DFT results

| formula | space group | system | functional | remark | result |
|---|---|---|---|---|---|
| cubic AlNi | Pm-3m | B bound to the Ni vacancy, B with 8 Al and 6 Ni neighbors, incl. vacancy formation, μ_B from B2H6 with H2 released, μ_Ni from pure Ni | r²SCAN | not checked against measurements | solution energy (without zero-point energy) 2.86 eV; solution energy (with zero-point energy) 2.47 eV |
| low-density a-InGaZnO4 model with ρ = 5.53 g·cm⁻³ | - | O atom (bonded to 2 In and 1 Ga; 2.53 Å from the defect) at an O vacancy holding one H (charge -1; as H on metal; the missing O was bonded to 2 In and 1 Ga; nearest metals In at 1.4 Å, In at 2.1 Å, Ga at 2.7 Å, Ga at 3.2 Å and Zn at 3.2 Å) | r²SCAN | such values missed their lab check; a learned potential made the glass; it may ionize in a larger cell; metals trap two of the electrons, and in HSE06 such forms are almost never as stable as charge +1 | quadrupole coupling C_Q of ¹⁷O 5.84 MHz; field-gradient asymmetry η 0.34 |
| monoclinic HfO2 | - | Sn_Hf, charge q = 0, n_def = 1×10²⁰ cm⁻³ | PBEsol (partly with r²SCAN force constants) + T-matrix and Boltzmann transport | the same calculation in r2SCAN missed its lab check; the host's anharmonic force constants fit less well than usual | mean phonon-defect scattering rate (1.5 THz) 1.0 ns⁻¹; mean phonon-defect scattering rate (2 THz) 3.4 ns⁻¹; mean phonon-defect scattering rate (3 THz) 11 ns⁻¹; mean phonon-defect scattering rate (4 THz) 19 ns⁻¹; mean phonon-defect scattering rate (6 THz) 20 ns⁻¹; mean phonon-defect scattering rate (8 THz) 30 ns⁻¹ |
| methylated amorphous SiO2 with 2.8 Si-CH3/nm² and 1.4 OH/nm² (model of SiOCH) | - | reaction O-H* + Ru(cymene)(chd) → O-Ru(cymene)(chd·H)* (Ru(cymene)(chd) = (1,3-cyclohexadiene)(p-cymene)ruthenium) at a full inhibitor layer of bis(dimethylamino)dimethylsilane (bound by SiMe2(NMe2)2 + H* → SiC4H12N* + C2H7N; 0.7 per nm²), 1.45 nm² supercell, gas pressure 10 Pa | transition-state theory on ωB97M-V//r²SCAN+rVV10 | not checked against measurements; from a constrained structure, not a true saddle; one patch of a glass that a learned potential made; the product can fall back, so it assumes a further step that takes 1 s; the slab may have a lower form; with estimated vibrations | log10 of the net rate per site in s⁻¹, ignoring competing reactions (150 °C) -16.6; log10 of the net rate per site in s⁻¹, ignoring competing reactions (250 °C) -14.1; log10 of the net rate per site in s⁻¹, ignoring competing reactions (350 °C) -12.6 |
| bare hexagonal La2O3(0001) | - | surface O atom (bonded to 5 La; 2.0 Å below the adsorbate-free surface's top heavy atom) beside the adsorbed product of the step HfCl4 → HfCl3* + Cl*, coverage 0.83 per nm² | PBEsol ΔSCF on r²SCAN+rVV10 geometries | its lab check passed, but had no case like this; the substrate's O line converged slowly; the product may have lower forms; a little less sure, as it converged slowly | core-level O 1s binding-energy shift (relative to the substrate's own line) -0.21 eV |
| β-Si3N4 | P63/m | Ge_Si-C_Si complex, charge 0, Cs symmetry, local vibrational mode: the 3rd highest of 4, in a phonon gap | r²SCAN | its lab check passed, but had no case like this; may lie within the host's longitudinal optical band | harmonic wavenumber 770 cm-1; harmonic wavenumber (¹³C in place of ¹²C at the defect's C) 761 cm-1 |
| Ru(0001)-supported Mn3 cluster | - | lowest-energy geometry found, no chemical reaction with the support | PBEsol | the same calculation in r2SCAN+rVV10 missed its lab check | binding energy per atom against isolated adatoms (positive if bound) 0.15 eV; energy to detach one atom as an isolated adatom 0.35 eV; binding energy per atom against free atoms (positive if bound) 4.13 eV |
| gaseous BMe(OMe)2 | - | name: dimethoxy(methyl)borane | ωB97M-V//ωB97X-D3(BJ) | - | O 2p share of the orbital emptied by vertical ionization 77 %; H 1s share of the orbital emptied by vertical ionization 15 %; C 2p share of the orbital emptied by vertical ionization 7 %; root-mean-square radius of the orbital emptied by vertical ionization 1.8 Å |
| acac-release step SiH3OC(CH3)(CHC(CH3)(O))* ⟶ acac* + SiH3* at the Mo(111) surface | - | acac: acetylacetonate | harmonic transition-state theory on optB88-vdW//rev-vdW-DF2 | the same calculation in rev-vdW-DF2 missed its lab check on barriers; it probably has a faster way to split; only an estimate, as no saddle converged | log10 of the backward rate constant in s⁻¹ (300 °C, per site at unit coverages) -1.2; log10 of the reaction probability per collision from the gas (300 °C) 0.0 |
| two-atom system of uncharged Mo and Pb in free space | - | lowest state found, E(AB) − E(A) − E(B) | scalar-relativistic r²SCAN | not checked against measurements | interaction energy (0.9 Å apart) 463.0 eV; interaction energy (1 Å apart) 293.2 eV |
| clean Si(001)-2×1 | - | band of the P-H stretch of PH2 bonded to Si (2 modes per cell) at the reacting site after the step PH3(g) → PH2* + H* (at the two atoms of one dimer (bare Si and bare Si)), 2.4 nm² cell | PBEsol | the product may have lower forms | mean length of the stretching bonds 1.440 Å |
| second intermediate in the aqueous cleavage of the Si-Ge bond of SiH2(OH)-GeH3 (a cluster model of SiGe) by water | - | 3 further explicit waters, in pure water, associative path; at this point: with the bond broken and a new group on the center | B3LYP-D4/C-PCM | - | Si-Ge distance (bond to the leaving group) 4.488 Å |